HSE06 ΔSCF on r²SCAN+rVV10 geometries predicts that a C atom (bonded to O and 2 C) of intact adsorbed hexafluoroacetylacetone (enol) on am-InGaZnO$_4$ with a surface OH concentration of 6.9 per nm² (adsorbed at an areal density of 0.86/nm²) (remark: not checked against measurements; one small patch, and a learned potential made the glass; the surface is metastable, as it has a lower form; at best metastable, as a reacted form is lower; a bond of the surface opens) has a ΔE$_B$(C 1s) vs. C bonded to O and 2 C in Hhfac(g) (heavy-neighbor distances 1.31, 1.36 and 1.52 Å) of -2.69 eV.
DFT-r2SCAN predicts that a free-standing 0.69 nm thick (110) film of PtAl (space group P213) (12 atomic layers, both faces Al-terminated and cut 0.65 Å above the next Al/Pt layer, 300 K, current along [1-10]) (remark: not checked against measurements) has a width-normalised Sharvin conductance G$_{Sh}$/W of 4.90 G₀/nm, a ballistic conductance per unit area of 0.551 ×10¹⁵ S/m², a conductance per unit cross section relative to bulk in the ballistic limit of 2.81 and a CRTA conductivity divided by the bulk value at identical τ of 1.99.
DFT-HSE06 predicts that extra H atom at an interstitial site near the amorphous HfO$_2$/amorphous InGaZnO$_4$ interface (1.7 Å from interface 1 in a-HfO$_2$, bonded to 1 O for q = +1 and to 1 O for q = -1) (remark: one site in one model; the H stays a proton, with its electrons on the stack's own atoms) has a net spin moment, q = -1 of 0.00 μ_B, a d(H–O), shortest bond of the H atom, q = -1 of 0.979 Å and a Q(H) from IAO analysis, charge state -1 of 0.38 e.
HISS predicts that a substitutional tantalum impurity in germanium (Ge) (total magnetization (μB): 1 for q = 0, 2 for q = -1) (remark: such barriers missed their lab check, and real ones can be far lower) has a classical thermal barrier for electron capture from the 1D configuration-coordinate model, starting charge state 0 of 2.35 eV, a Marcus activation energy for electron capture by the defect in charge state 0 of 2.31 eV and a Marcus hole-capture barrier, q = -1 of 1.57 eV.
harmonic transition-state theory on rev-vdW-DF2 predicts that the reaction CpH* → (Cp)* + H* on Al-terminated γ-TiAl(110) (remark: this method missed its lab check on barriers) has a base-10 logarithm of the forward reaction rate constant in s⁻¹ at 200 °C of 7.9, a base-10 logarithm of the forward reaction rate constant in s⁻¹ at 300 °C of 8.9, a base-10 logarithm of the forward reaction rate constant in s⁻¹ at 400 °C of 9.7, a log10 of the site-normalized backward rate constant in s⁻¹ at unit coverages, 300 °C of 2.5 and a log10 of the probability of reaction per surface impingement from the gas at 300 °C of -2.6.
r²SCAN+rVV10 gives a surface Mo atom (bonded to H and 10 Mo, and to C of the adsorbate; level with the adsorbate-free surface's top heavy atom) beside intact adsorbed CoCp2 on pristine Mo(110) (adsorbed at an areal density of 0.89/nm²) (remark: partly dissociated, with a bond stretched by over 18%) an interatomic distance between bonded Mo and H atoms of 1.95 Å, a minimum Mo–Mo bond length of 2.67 Å, a longest Mo–Mo bond length of 3.15 Å and a Mo(surface)-C(adsorbate) bond distance of 2.25 Å.
HSE06 on r²SCAN geometries predicts that a Ga atom (bonded to 4 O; 3.56 Å from the defect) (the higher in coupling of 2 such) at an O vacancy holding one H (charge +1; as H on metal; the missing O was bonded to 1 In and 2 Ga; nearest metals Ga at 2.1 Å, Ga at 2.4 Å, In at 2.7 Å, Zn at 3.2 Å and Zn at 3.2 Å) in amorphous mixed oxide of indium, gallium and zinc in the atomic proportions 2:1:2 (remark: such values missed their lab check; a learned potential made the glass; the sign means little, as η is near 1) has a ⁷¹Ga quadrupole coupling C_Q (eQV_zz/h) of 17.5 MHz.
DFT-PBEsol gives polar orthorhombic (Pca21) HfO2 with Ce on 6.25% of the cation sites ((001) film at -3% biaxial strain, one quasi-random Hf30Ce2O64 cell, uniform polarization reversal through the tetragonal structure) (remark: the same calculation in r2SCAN+rVV10 missed its lab check; real films switch at far lower fields) a homogeneous-switching coercive field from the path's steepest slope, forward of 17.0 MV/cm and a backward intrinsic coercive field (maximum-slope estimate from the switching path) of 16.5 MV/cm.